First-principles data

Q: What does r2SCAN+SOC give for a neutral Ag-on-Mg antisite in Mg₂YAg (Cmcm, no. 63) (32-atom cell, chemical potentials of the pure elements) (remark: doubtful: it includes the strain energy of another functional's geometry)?
A: The formation energy is 0.02 eV.

Q: What does HSE06 give for Ge replacing Si in wadsleyite (Mg₂SiO₄) (Imma, no. 74) (sublattice concentration 1/4)?
A: The lattice constant a is 5.728 Å, the lattice constant b is 11.52 Å, the lattice constant c is 8.293 Å, the mean distance from the doped site to its 4 nearest neighbours is 1.763 Å and the change in volume per atom is 1.688 %.

Q: What does r2SCAN give for the (001) Pd₂AsSe surface (P2₁/c, no. 14) (8.5 Å thick)?
A: The work function is 5.09 eV.

Task: estimate the PBEsol result for ScTaGa (P4/nmm).
Answer: volume 19.0 Å³ per atom

Q: What does EAM (force field) give for the (110) surface of PtNi4 (I4/m) (4.0 Å film)?
A: The surface energy is 2.42 J/m².

Task: estimate the HSE06 result for a neutral Al-on-P antisite (site 1 of 2) in Al₃NP₂ (P6₃mc, no. 186) (48-atom cell, chemical potentials of the pure elements) (remark: doubtful: it includes the strain energy of another functional's geometry).
Answer: formation energy 4.28 eV

Q: What does r2SCAN give for the (110) surface of Y4AuAl3 (P4/mmm) (5.0 Å film) (remark: doubtful)?
A: The density of states within about 0.2 eV of the Fermi level is 0.753 states/eV per atom.

Q: What does PBEsol give for LuZnSn₂ (P4/nmm, no. 129)?
A: The formation energy is -0.43 eV per atom.

Q: What does MACE-MPA-0 (machine-learned potential) give for Ti₄NbRu₅ (P4/mmm, no. 123)?
A: The shear modulus (Hill average) is 78.74 GPa, the Young's modulus (Hill average) is 211.2 GPa, the elastic constant C11 is 377.7 GPa, the elastic constant C12 is 131.0 GPa, the elastic constant C13 is 170.0 GPa and the elastic constant C33 is 301.0 GPa.

Q: What does r2SCAN give for the (110) TiMnPtAl surface (F-43m, no. 216) (6.3 Å thick) (remark: doubtful)?
A: The magnetic moment is 0.67 μB per atom.

Task: estimate the r2SCAN result for the (010) RuIrCo₄ surface (Amm2, no. 38) (7.8 Å thick).
Answer: computed band gap 0.00 eV

Q: What does HSE06+D3 give for Lu₆TeO₁₂ (R-3, no. 148)?
A: The density is 9.277 g/cm³, the mean distance to the nearest neighbour is 2.068 Å, the lattice constant a is 9.631 Å, the lattice constant c is 9.153 Å and the mean distance from Lu to its 3 nearest neighbours is 2.188 Å.

Task: estimate the GAM result for a (001)-oriented film of NiPt (with a thickness of about 8 Å) (remark: doubtful).
Answer: work function 5.06 eV

Q: What does PBEsol give for WIrO4 (Cmmm)?
A: The computed band gap is 0.00 eV.

Q: What does PBEsol+DMFT give for Zr3NbC2N2 (P-6m2)?
A: The largest lasting moment of a d shell in the paramagnet is 0.048 μB, the largest instantaneous moment of a d shell is 1.654 μB and the mass enhancement of the quasiparticles is 1.012.

Q: What does HSE06 give for P replacing S (next to 4 Cd) in ordered Cd₀.₅Hg₀.₅S₀.₅Se₀.₅ (P3m1, no. 156) (sublattice concentration 1/9) (remark: doubtful: it includes the strain energy of another functional's geometry)?
A: The substitution energy is 2.76 eV.

Task: estimate the HSE06 result for the (11-20) La₂Pt₃NiIn₂ surface (P3m1, no. 156) (6.9 Å thick) (remark: doubtful: it includes the strain energy of another functional's geometry).
Answer: surface energy 1.14 J/m²

Q: What does PET-MAD-S 1.6+D3(BJ) (machine-learned potential) give for CsKS (P4/nmm, no. 129) (remark: without LO-TO splitting)?
A: The highest zone-center phonon is 190 cm⁻¹.

Q: What does HISS give for Sn replacing Ti in Ti₂VO₅ (C2/c, no. 15) (sublattice concentration 1/8)?
A: The computed widest gap near the Fermi level is 1.029 eV, the computed gap between filled and empty levels is 1.029 eV, the net spin moment of the cell is 12 μB and the largest spin moment on one atom is 2.240 μB.

Task: estimate the HISS result for the (100) ordered Rb₀.₂K₀.₈F surface (C2/m, no. 12) (11.0 Å thick).
Answer: electron affinity 1.04 eV

Task: estimate the HSE06 result for a neutral Ru-on-Rh antisite in Ru₂Rh (P-3m1, no. 164) (supercell size: 54 atoms, chemical potential limit: Rh-rich) (remark: doubtful: it includes the strain energy of another functional's geometry).
Answer: formation energy -0.10 eV

Task: estimate the PBEsol result for a neutral missing W atom (next to 8 W) in TiW₇ (Im-3m, no. 229) (32-atom supercell).
Answer: density of states within about 0.4 eV of the Fermi level 0.594 states/eV per atom

Task: estimate the SCAN+rVV10 result for the (110) VAlO₃ surface (P2₁/m, no. 11) (10.4 Å thick) (remark: not the ground state; doubtful: it includes the strain energy of another functional's geometry).
Answer: surface energy 1.37 J/m²

Q: What does r2SCAN give for the (10-10) Co₅Pd surface (P-3m1, no. 164) (13.1 Å thick)?
A: The mean distance to the nearest neighbour is 2.433 Å, the distance between the film's outermost nuclei is 12.34 Å and the shortest distance between two atoms is 2.377 Å.